Formula, Symmetry, System, Theory, Remark, Computed band gap [eV], experiment
bismuthinite (Bi2S3), Pnma, -, PBEsol+D3(BJ), -, 1.34, band gap 1.3 eV (298 K)
Y6Au5Sn (010), "Cmmm, no. 65", 22.8 Å slab, HSE06, -, 0.00, -
SrMg2PtGe (100), "I4mm, no. 107", 4.4 Å slab, HSE06, -, 0.00, -
AlB2-type yttrium disilicide, -, -, HISS, -, 0.00, "YSi2 (phase not stated): band gap 0 eV (metallic, no gap)"
Sn6Se5, C2/m, -, LDA, -, 0.00, -
GeO2 (germanium dioxide), "Pna21, no. 33", "(010) surface, 10.8 Å slab", HSEsol, -, 4.02, "bulk GeO2 (rutile, P42/mnm): band gap 4.68 eV"
HfCoGe (100), "Pnma, no. 62", 16.0 Å slab, TM, -, 0.00, -
BaSn2Ge2, "I4/mmm, no. 139", -, HSE06, -, 0.00, -
MgPb2S2Se (11-20), "P3m1, no. 156", 4.1 Å slab, HSE06, -, 3.11, -
Sr6RhSb2, -, "thin film exposing the (10-10) face, film thickness ~8 Å, plane indexed on the ordered lattice, Ca replacing the outermost Sr atoms", HISS+SOC, -, 0.00, -
tetragonal thallium monosulfide (101), "I4/mcm, no. 140", 5.1 Å slab, PBEsol, -, 1.27, bulk TlS (I4/mcm): band gap 0.9 eV
Sr2GeAs2, "P21/c, no. 14", -, HSEsol, -, 0.92, -
Na2TlPS4 (100), "I-42m, no. 121", 3.5 Å slab, HISS+SOC, -, 2.92, -
Sc3Pt4In (10-10), "R-3m, no. 166", 4.0 Å slab, HSE12s, -, 0.00, -
CdZnS2 (110), "Pmn21, no. 31", 13.7 Å slab, HSE06, -, 2.77, -
Ba2SrGa (110), "P4/mmm, no. 123", 14.5 Å slab, r2SCAN+SOC, -, 0.00, -
Co3Pt2Al, P4/mmm, "(101) surface, 10.4 Å film", HSE06, -, 0.00, -
YScCSe, R3m, "(11-20) surface, 7.1 Å film", GW (G0W0 from r2SCAN), -, 2.11, -
InAlBP3, Pmn21, "(110) surface, 10.5 Å film", HSE06, -, 1.11, -
Zn2Si2PSb2As, C2, -, HSE06, -, 1.10, -
Ca2WO5 (001), "C2, no. 5", 16.1 Å slab, r2SCAN, -, 3.85, -
TaS5, "P21/m, no. 11", -, HSE06+D3(BJ), -, 0.00, -
PbCd2Se3 (010), "C2/c, no. 15", 6.2 Å slab, HSE12, -, 1.27, -
LaYCu2Si2, -, "thin film exposing the (11-20) face, thickness: approx. 8 Å, indexing: ordered cell", optB88-vdW, -, 0.00, -
PdGeS, Pca21, -, PBEsol, -, 0.16, -
NbRuGe (11-20), "P-6m2, no. 187", 4.2 Å slab, HSE06, -, 0.00, -
Ca2Ag6Zn, P-3m1, "(10-10) surface, 10.1 Å film", MGGAC, -, 0.00, -
Sc2N (11-20), "P63mc, no. 186", 9.6 Å slab, HISS, -, 0.00, -
WPd8, "I4/mmm, no. 139", -, TASK, -, 0.00, -
TaNb2Ru5 (100), "Pbam, no. 55", 5.4 Å slab, HSE06, -, 0.00, -
MoCr, Fd-3m, "(001) surface, 12.0 Å film", HSE06, doubtful, 0.00, -
HfZrMoZn, "F-43m, no. 216", -, HSEsol+SOC, -, 0.00, -